First-principles data

## a-InGaO (In:Ga = 1:2), O atom (bonded to 3 In; 3.09 Å from the defect) at an O vacancy holding two H (charge +2; as one H on metal and a hydroxyl; the missing O was bonded to 1 In and 2 Ga; nearest metals Ga at 1.9 Å, In at 2.2 Å, Ga at 2.5 Å, Ga at 2.8 Å and Ga at 3.6 Å)
LAK on r2SCAN geometries results
remark: such values missed their lab check; a learned potential made the glass
quadrupole coupling C_Q of ¹⁷O: 4.55 MHz

## monoclinic ZrO2 in P21/c, La on Zr's site next to N on O's site, charge 0, on the O site with 4 Zr at 2.15 to 2.27 Å
r²SCAN results
remark: such values missed their lab check, which had only other elements
initial-state Zr 3d binding-energy shift from the perfect crystal (one atom 2.6 Å from the defect's centre): -0.30 eV
initial-state Zr 3d binding-energy shift from the perfect crystal (one atom 2.7 Å from the defect's centre): -0.30 eV
initial-state Zr 3d binding-energy shift from the perfect crystal (one atom 3.0 Å from the defect's centre): 0.04 eV
initial-state Zr 3d binding-energy shift from the perfect crystal (one atom 5.0 Å from the defect's centre): 0.39 eV